When CdZn3Se2Te2 in P3m1, No. 156 is calculated with PET-OMat-S+D3(BJ) (machine-learned potential), the energy of formation is -0.45 eV per atom.
We ran r2SCAN meta-GGA on PbSnSSe in P4/mmm, No. 123 and found that its energy of formation is -0.52 eV per atom.
When CuIr in P4/mmm, No. 123 (3 + 3 superlattice) is calculated with DFT (PBE), the energy of formation is 0.04 eV per atom.
When SnGeSe2 in Cm, No. 8 is calculated with DFT-LDA, the energy of formation is -0.38 eV per atom.
We ran WC on Cd3ZnS2TeSe in Pm (1 + 1 superlattice) and found that its energy of formation is -0.53 eV per atom.
We ran DFT (PBEsol) on TiHfCN in P4/mmm, No. 123 and found that its energy of formation is -1.41 eV per atom.
When PdSnTe2 in P2_1/m, No. 11 is calculated with r2SCAN+rVV10 (remark: doubtful: it includes the strain energy of another functional's geometry), the energy of formation is -0.22 eV per atom.
We ran DFT (PBEsol) on Na2TaNbO6 in Pmm2, No. 25 (2 + 2 superlattice) and found that its energy of formation is -2.61 eV per atom.